DFT results

crystal; space group; system; method; remark; isotropic HFCC of ²⁹Si [MHz]; axial spin-dipolar term b of the ²⁹Si A-tensor (A∥ = a_iso + 2b) [MHz]
4H-SiC; P63mc; Ag on Si's site, 4H polytype, charge +1, spin 1, on the hexagonal site of Si, about C1 symmetry, nucleus: Si with 4 C at 1.85 to 1.89 Å, 1.85 Å from the atom with the most spin; DFT-HSE06; the isotropic part lacks core polarization; 11.2; -0.30
diamond cubic elemental silicon; -; substitutional Au paired with substitutional Sn, charge 0, spin 1/2, about Cs symmetry, nucleus: Si with 3 Si at 2.32 to 2.37 Å and 1 Au at 2.40 Å, with the most spin, mean of 2 alike; DD-PBE0 on HSE06 geometries; the isotropic part lacks core polarization; -75.4; -21.4